crystal & symmetry & case & functional & remark & result \\
\hline
Mg₄SiAs & Cmmm, no. 65 & (1 1 1) slab & r2SCAN meta-GGA & perhaps lowered by a distortion & specific surface energy 0.4 J m-2 \\
lanthanum lutetium oxide & Pnma, no. 62 & (1 0 0) slab & r2SCAN meta-GGA & - & ionisation energy 5.5 eV \\
stibiotantalite (TaSbO₄) & - & - & r2SCAN meta-GGA & - & net magnetization 0.0 μB per atom \\
CoNi₂Be₃ & P-3m1, no. 164 & (01-11) slab, no spin & r2SCAN meta-GGA & - & specific surface energy 3.0 J m-2 \\
Ag₃In₂V₃O₁₂ & Ia-3d, no. 230 & temperature: 300 & Boltzmann equation in PET-MAD, on a structure that the potential relaxed and DFT didn't & - & average lattice thermal conductivity at 300 K from the Boltzmann transport equation with a machine-learned potential 1.19 W m⁻¹ K⁻¹; BTE-calculated κ_latt in the direction of easiest heat flow at 300 K (ML interatomic potential) 1.19 W m⁻¹ K⁻¹; smallest eigenvalue of κ_lat (ML potential, phonon BTE, T = 300 K) 1.19 W m⁻¹ K⁻¹; ratio of maximum to minimum directional lattice thermal conductivity at 300 K from the Boltzmann transport equation with a machine learning interatomic potential 1.00; mean phonon thermal conductivity κ_ph at 300 K for isotopically pure material (Boltzmann transport, machine-learned force field) 1.19 W m⁻¹ K⁻¹; MLIP-BTE average phonon linewidth normalized by frequency at 300 K 4.93 % \\
Ba9Pb16Zr8O25Se2S14 & I4/mmm & - & r2SCAN meta-GGA & - & net magnetization 0.0 μB per atom \\
CdBe₅Se₆ & P31m, no. 157 & carriers: holes & a model fitted to full electron-phonon transport (PBEsol, on bands fitted to HSE06's, with spin-orbit coupling) & - & maximum p-type power factor (direction-averaged, from a model fitted to full matrix elements) 7.9 μW/(cm K²) \\
Cd₃Ge₃Mo₂O₁₂ & Ia-3d, no. 230 & - & r2SCAN+U & - & average volume per atom 12 A^3/atom \\
Mg₃₀ZnCrO₃₂ & P4/mmm, no. 123 & - & Boltzmann equation in r2SCAN+U & without scattering by spins & κ_L,max/κ_L,min at 300 K from the r²SCAN+U phonon BTE 1.07; minimum over directions of the lattice thermal conductivity κ_l at 300 K from Boltzmann transport using r2SCAN with a Hubbard U correction 22.69 W m⁻¹ K⁻¹; κ_l,avg at T = 300 K from r²SCAN+U 23.77 W m⁻¹ K⁻¹ \\
HfTiN2 & I41/amd & - & r2SCAN meta-GGA & - & bulk modulus B_0 279 GPa \\
Mg₄Al₂Te₇ & C2, no. 5 & - & r2SCANh & - & formation energy -0.9 eV atom⁻¹ \\
BaSrBiAlO₆ & F-43m, no. 216 & - & r2SCAN meta-GGA & - & average volume per atom 13 A^3/atom \\
PbTa2O6 & C2/c & (11-1) surface & r2SCAN meta-GGA & - & specific surface energy 0.8 J m-2 \\
Cs₄HgGa₁₂Sb₆P₄ & I-42m, no. 121 & - & r2SCAN meta-GGA & - & formation energy -0.3 eV atom⁻¹ \\
KP₃ & R3, no. 146 & - & HSE06 hybrid DFT & - & computed minimum direct band gap 2.78 eV; D_calc 1.69 g/cc; E_hull (compound itself excluded from the hull) 40 meV/atom \\
TaNbSiTe₄ & P2₁, no. 4 & - & Boltzmann equation in r2SCAN+rVV10 & - & coherence fraction κ_C/(κ_P + κ_C) at 300 K from r2SCAN BTE calculations 1.00 %; κ_L,max/κ_L,min (r2SCAN+vdW, 300 K) 13.9; lattice thermal conductivity along the least conductive direction at 300 K (BTE, r2SCAN) 1.28 W m⁻¹ K⁻¹; r2SCAN+vdW average phonon linewidth-to-frequency ratio at 300 K 0.7 %; directionally averaged lattice thermal conductivity κ_L at 300 K from the r2SCAN phonon BTE 11.93 W m⁻¹ K⁻¹ \\